[r2SCAN] wurtzite GaN in P63mc, Sn on Ga's site next to interstitial H, charge 0, Cs symmetry, atom: the defect's H, with 1 Sn and 2 Ga as neighbours: maximum eigenvalue of the atom's 3×3 on-site Hessian block (all other atoms frozen) = 10.8 eV/Å², on-site IFC (intermediate axis, other atoms fixed) = 6.02 eV/Å², smallest eigenvalue of the on-site force-constant matrix with all other atoms held fixed = 4.94 eV/Å², decrease in harmonic zero-point energy on replacing hydrogen with deuterium = 74 meV
[r2SCAN] cubic Y2O3 in Ia-3, cubic, substitutional silicon impurity at the yttrium site complexed with a substitutional aluminum impurity at the yttrium site, charge -1, C1 symmetry, atom: the defect's Al, with 4 O as neighbours (remark: the structure may be metastable in r2SCAN): maximum eigenvalue of the atom's 3×3 on-site Hessian block (all other atoms frozen) = 23.6 eV/Å², on-site IFC (intermediate axis, other atoms fixed) = 19.7 eV/Å², smallest eigenvalue of the on-site force-constant matrix with all other atoms held fixed = 16.7 eV/Å²
[r2SCAN] InGaZnO4 in P2/m, monoclinic, gallium vacancy defect complexed with a substitutional silicon impurity at the gallium site, Ga and Zn ordered in rows, charge -2, C1 symmetry, atom: the defect's Si, with 4 O as neighbours: maximum eigenvalue of the atom's 3×3 on-site Hessian block (all other atoms frozen) = 51.2 eV/Å², on-site IFC (intermediate axis, other atoms fixed) = 38.8 eV/Å², smallest eigenvalue of the on-site force-constant matrix with all other atoms held fixed = 30.1 eV/Å²
[r2SCAN] beta-Ga2O3 in C2/m, C on O's site next to Ca on Ga's site, charge 0, at a 6-fold site of Ga and a 3-fold site of O, C1 symmetry, atom: the defect's C, with 1 O, 2 Ga and 1 Ca as neighbours: maximum eigenvalue of the atom's 3×3 on-site Hessian block (all other atoms frozen) = 29.9 eV/Å², on-site IFC (intermediate axis, other atoms fixed) = 24.5 eV/Å², smallest eigenvalue of the on-site force-constant matrix with all other atoms held fixed = 8.22 eV/Å²
[r2SCAN] 4H-SiC, interstitial oxygen atom complexed with a substitutional nitrogen impurity at the carbon site, 4H polytype, charge +1, Cs symmetry, atom: the defect's O, with 1 C and 1 Si as neighbours: maximum eigenvalue of the atom's 3×3 on-site Hessian block (all other atoms frozen) = 68.4 eV/Å², on-site IFC (intermediate axis, other atoms fixed) = 15.9 eV/Å², smallest eigenvalue of the on-site force-constant matrix with all other atoms held fixed = 3.45 eV/Å²
[r2SCAN] monoclinic HfO2 in P21/c, monoclinic, interstitial nitrogen atom complexed with an interstitial nitrogen atom, charge 0, C1 symmetry, atom: one of the defect's two N, with 1 N and 3 Hf as neighbours: maximum eigenvalue of the atom's 3×3 on-site Hessian block (all other atoms frozen) = 116.7 eV/Å², on-site IFC (intermediate axis, other atoms fixed) = 15.8 eV/Å², smallest eigenvalue of the on-site force-constant matrix with all other atoms held fixed = 5.26 eV/Å²
[r2SCAN] low quartz (SiO2), interstitial hydrogen atom complexed with a substitutional carbon impurity at the oxygen site, charge +1, C1 symmetry, atom: the defect's H, with 1 C as neighbours: maximum eigenvalue of the atom's 3×3 on-site Hessian block (all other atoms frozen) = 33.4 eV/Å², on-site IFC (intermediate axis, other atoms fixed) = 3.51 eV/Å², smallest eigenvalue of the on-site force-constant matrix with all other atoms held fixed = 1.42 eV/Å², decrease in harmonic zero-point energy on replacing hydrogen with deuterium = 80 meV
[r2SCAN] diamond-cubic Ge in Fd-3m, cubic, interstitial hydrogen atom complexed with a nitrogen substitutional, at the measured lattice, charge 0, C3v symmetry, atom: the defect's H, with 1 N as neighbours: maximum eigenvalue of the atom's 3×3 on-site Hessian block (all other atoms frozen) = 24.5 eV/Å², on-site IFC (intermediate axis, other atoms fixed) = 4.19 eV/Å², smallest eigenvalue of the on-site force-constant matrix with all other atoms held fixed = 4.19 eV/Å², decrease in harmonic zero-point energy on replacing hydrogen with deuterium = 83 meV
[r2SCAN] bixbyite Sc2O3, interstitial hydrogen atom complexed with a substitutional nitrogen impurity at the oxygen site, charge 0, C1 symmetry, atom: the defect's H, with 1 N and 3 Sc as neighbours: maximum eigenvalue of the atom's 3×3 on-site Hessian block (all other atoms frozen) = 38.2 eV/Å², on-site IFC (intermediate axis, other atoms fixed) = 3.11 eV/Å², smallest eigenvalue of the on-site force-constant matrix with all other atoms held fixed = 1.63 eV/Å², decrease in harmonic zero-point energy on replacing hydrogen with deuterium = 85 meV
[r2SCAN] α-Al2O3, interstitial hydrogen atom complexed with a substitutional silicon impurity at the aluminum site, charge 0, C1 symmetry, atom: the defect's Si, with 1 H and 5 O as neighbours (remark: the structure may be metastable in r2SCAN): maximum eigenvalue of the atom's 3×3 on-site Hessian block (all other atoms frozen) = 52.3 eV/Å², on-site IFC (intermediate axis, other atoms fixed) = 18.5 eV/Å², smallest eigenvalue of the on-site force-constant matrix with all other atoms held fixed = 16.8 eV/Å²
[r2SCAN] diamond cubic Si, interstitial hydrogen atom complexed with a silicon vacancy, charge +1, C3v symmetry, atom: the defect's H, with 1 Si as neighbours: maximum eigenvalue of the atom's 3×3 on-site Hessian block (all other atoms frozen) = 17.3 eV/Å², on-site IFC (intermediate axis, other atoms fixed) = 1.24 eV/Å², smallest eigenvalue of the on-site force-constant matrix with all other atoms held fixed = 1.24 eV/Å², decrease in harmonic zero-point energy on replacing hydrogen with deuterium = 59 meV
[r2SCAN] wurtzite AlN in P63mc, hexagonal, nitrogen-on-aluminum antisite defect, charge 0, Cs symmetry, atom: the defect's N, with 3 N as neighbours: maximum eigenvalue of the atom's 3×3 on-site Hessian block (all other atoms frozen) = 19.3 eV/Å², on-site IFC (intermediate axis, other atoms fixed) = 17.3 eV/Å², smallest eigenvalue of the on-site force-constant matrix with all other atoms held fixed = 15.9 eV/Å²
[r2SCAN] hafnon (HfSiO4), substitutional aluminum impurity at the silicon site, charge -1, D2d symmetry, atom: the defect's Al, with 4 O as neighbours: maximum eigenvalue of the atom's 3×3 on-site Hessian block (all other atoms frozen) = 45.2 eV/Å², on-site IFC (intermediate axis, other atoms fixed) = 26.2 eV/Å², smallest eigenvalue of the on-site force-constant matrix with all other atoms held fixed = 26.2 eV/Å²
[r2SCAN] Si2N2O in Cmc21, C on N's site next to C on N's site, charge 0, C1 symmetry, atom: the other of the defect's two C, with 3 Si as neighbours: maximum eigenvalue of the atom's 3×3 on-site Hessian block (all other atoms frozen) = 35.9 eV/Å², on-site IFC (intermediate axis, other atoms fixed) = 35.2 eV/Å², smallest eigenvalue of the on-site force-constant matrix with all other atoms held fixed = 8.29 eV/Å²
[r2SCAN] C in Fd-3m, interstitial C next to interstitial C, charge +1, C2h symmetry, atom: the other of the defect's two C, with 3 C as neighbours (remark: the defect has a further local mode, which wasn't calculated): maximum eigenvalue of the atom's 3×3 on-site Hessian block (all other atoms frozen) = 115.2 eV/Å², on-site IFC (intermediate axis, other atoms fixed) = 81.1 eV/Å², smallest eigenvalue of the on-site force-constant matrix with all other atoms held fixed = 18.8 eV/Å²
[r2SCAN] c-BN, substitutional carbon impurity at the boron site complexed with a substitutional carbon impurity at the boron site, charge +1, Cs symmetry, atom: the defect's C with the longer distance to its nearest N, with 3 N as neighbours: maximum eigenvalue of the atom's 3×3 on-site Hessian block (all other atoms frozen) = 45.3 eV/Å², on-site IFC (intermediate axis, other atoms fixed) = 44.6 eV/Å², smallest eigenvalue of the on-site force-constant matrix with all other atoms held fixed = 18.4 eV/Å²
[r2SCAN] ordered Hf0.5Zr0.5O2 in Pc, monoclinic, substitutional nitrogen impurity at the oxygen site complexed with a substitutional fluorine impurity at the oxygen site, polar orthorhombic phase, Hf and Zr in alternate (001) planes, charge +2, at a 3-fold site of O, C1 symmetry, atom: the defect's F, with 2 Hf, 1 Zr and 2 O as neighbours (remark: the structure may be metastable in r2SCAN): maximum eigenvalue of the atom's 3×3 on-site Hessian block (all other atoms frozen) = 13.1 eV/Å², on-site IFC (intermediate axis, other atoms fixed) = 6.62 eV/Å², smallest eigenvalue of the on-site force-constant matrix with all other atoms held fixed = 3.97 eV/Å²
[r2SCAN] β-Si3N4, interstitial oxygen atom complexed with a substitutional hafnium impurity at the silicon site, charge -2, C1 but nearly Cs symmetry, atom: the defect's O, with 1 Si and 1 Hf as neighbours: maximum eigenvalue of the atom's 3×3 on-site Hessian block (all other atoms frozen) = 39.8 eV/Å², on-site IFC (intermediate axis, other atoms fixed) = 13.7 eV/Å², smallest eigenvalue of the on-site force-constant matrix with all other atoms held fixed = 4.48 eV/Å²
[r2SCAN] monoclinic ZrO2, substitutional titanium impurity at the zirconium site complexed with a substitutional silicon impurity at the zirconium site, charge 0, C1 symmetry, atom: the defect's Si, with 4 O and 1 Ti as neighbours (remark: the structure may be metastable in r2SCAN): maximum eigenvalue of the atom's 3×3 on-site Hessian block (all other atoms frozen) = 42.8 eV/Å², on-site IFC (intermediate axis, other atoms fixed) = 40.4 eV/Å², smallest eigenvalue of the on-site force-constant matrix with all other atoms held fixed = 27.0 eV/Å²
[r2SCAN] zinc-blende Si0.5Ge0.5 in F-43m, cubic, interstitial hydrogen atom complexed with a silicon vacancy defect, an ordered alloy, charge +1, C3v symmetry, atom: the defect's H, with 1 Ge as neighbours (remark: a nearby empty level may soften the modes too much; the cell may be too small): maximum eigenvalue of the atom's 3×3 on-site Hessian block (all other atoms frozen) = 14.4 eV/Å², on-site IFC (intermediate axis, other atoms fixed) = 1.04 eV/Å², smallest eigenvalue of the on-site force-constant matrix with all other atoms held fixed = 1.01 eV/Å²
[r2SCAN] bixbyite In2O3 in Ia-3, N on O's site, charge -1, C1 symmetry, atom: the defect's N, with 4 In as neighbours: maximum eigenvalue of the atom's 3×3 on-site Hessian block (all other atoms frozen) = 23.0 eV/Å², on-site IFC (intermediate axis, other atoms fixed) = 14.3 eV/Å², smallest eigenvalue of the on-site force-constant matrix with all other atoms held fixed = 13.3 eV/Å²
[r2SCAN] wurtzite ZnO, interstitial hydrogen atom complexed with an oxygen vacancy defect, charge +1, C3v symmetry, atom: the defect's H, with 3 Zn as neighbours (remark: the H fills the vacancy): maximum eigenvalue of the atom's 3×3 on-site Hessian block (all other atoms frozen) = 2.89 eV/Å², on-site IFC (intermediate axis, other atoms fixed) = 2.80 eV/Å², smallest eigenvalue of the on-site force-constant matrix with all other atoms held fixed = 1.75 eV/Å², decrease in harmonic zero-point energy on replacing hydrogen with deuterium = 44 meV
[r2SCAN] cassiterite (SnO2), substitutional carbon impurity at the oxygen site, charge +2, C1 symmetry, atom: the defect's C, with 2 O and 1 Sn as neighbours: maximum eigenvalue of the atom's 3×3 on-site Hessian block (all other atoms frozen) = 60.2 eV/Å², on-site IFC (intermediate axis, other atoms fixed) = 49.0 eV/Å², smallest eigenvalue of the on-site force-constant matrix with all other atoms held fixed = 12.9 eV/Å²